Simulation summary

LiAgCuCl₄ (Imma) by r²SCAN -> m*_DOS (electrons) 1.2 m_e, conduction band effective density of states Nc at 300 K 3.1e+19 cm^-3, energy offset of the next same-spin conduction band 0.09 eV, hole effective mass mh* 3.1 m_e, valence band DOS mass 6.3 m_e, effective density of states at the valence band edge at 300 K 4e+20 cm^-3